DFT results

BrClSr (R-3m, #166), under biaxial strain of -1% in the (11-20) plane / DFT-PBEsol / average volume per atom 29.7 Å3/atom
O8SiSn6 (F-43m, #216), 10 GPa / DFT-r2SCAN (remark: without LO-TO splitting) / highest Γ-point phonon frequency 939 cm-1
strontium tin tungsten oxide SrSnWO6 (P312, #149) / MS-PBEl / average volume per atom 15.1 Å3/atom
K3NaO10Te4 (Pm, #6) / r²SCAN+D3(BJ) (remark: without LO-TO splitting) / highest Γ-point phonon frequency 834 cm-1
LaNiAl (C2/m) / DFT-PBEsol / resistivity ρ at 300 K 34.5 μΩ cm
Sc2YAlN4 (P3m1) / LDA+SOC / theoretical direct gap E_g,dir 1.791 eV
Zn3Al intermetallic (Pm-3m, #221) / PET-OMat-S (machine-learned potential) (remark: without LO-TO splitting) / highest Γ-point phonon frequency 219 cm-1
ZnInGaSe2STe (P1) / DFT-HSE06 / enthalpy of formation -0.70 eV per atom